DFT results

Task: estimate the r2SCAN result for interstitial N at the (103)[010] symmetric tilt grain boundary in C11b MoSi2 (most stable site, one solute atom per 0.99 nm²).
Answer: r_min(N–Si) measured from the solute 1.69 Å, r_min(N–Mo) measured from the solute 2.19 Å, Bader charge of solute N -2.31 e and Voronoi volume V_V of solute N 9.0 Å3

Task: estimate the r2SCAN result for interstitial N at the coherent interface of C54 TiSi2(001) with O-terminated α-quartz SiO2(0001) (most stable site, one solute atom per 0.59 nm², matched at 1:1 surface cells, rotated by 0.1°, SiO2 strained by -2.9% and -3.4%, with a the shortest axis and c the longest) (remark: an idealized interface, with no sites tried inside the SiO2).
Answer: r_min(N–Si) measured from the solute 1.70 Å, r_min(N–Ti) measured from the solute 1.99 Å, Bader charge of solute N -2.20 e and Voronoi volume V_V of solute N 10.7 Å3

Task: estimate the r2SCAN result for N at the Ir(111)/β-Si3N4(0001) coincidence interface (most stable site, one solute atom per 1.60 nm², matched at 25:3 surface cells, rotated by 30°, Si3N4 strained by 3.2% and 3.2%) (remark: an idealized interface, with no sites tried inside the Si3N4).
Answer: r_min(N–Si) measured from the solute 1.71 Å, r_min(N–Ir) measured from the solute 1.90 Å, Bader charge of solute N -1.36 e, m_Hirshfeld of the N solute 0.00 Bohr magnetons and Voronoi volume V_V of solute N 13.1 Å3